vdW-DF-cx gives ScTi4In5 (P4/mmm) (remark: doubtful: it includes the strain energy of another functional's geometry) a formation enthalpy of -0.24 eV/atom.

PET-OMat-S (machine-learned potential) gives La2Y4Li5Ag (I4/mmm) a bulk modulus B of 32 GPa.

PBEsol+DMFT gives the (010) facet of Ba3TcO6 (C2/m) (6.0 Å thick film) a largest long-lived d-shell local moment in the paramagnetic state of 0.831 μ_B and a largest equal-time local magnetic moment of any d shell of 1.744 μ_B.

DFT-LDA predicts that a Bi_Ti center in ZrTiSe4 (P2/m) (1 in every 4 substituted) (remark: doubtful: it includes the strain energy of another functional's geometry) has a ΔE_sub of 3.26 eV.